Simulation summary

| formula | symmetry | case | method | hole effective mass (harmonic mean over directions) [m₀] |
|---|---|---|---|---|
| TlCaSbCl₆ | No. 149 | on the lattice of CsCaSbCl6 | MS2 | 2.629 |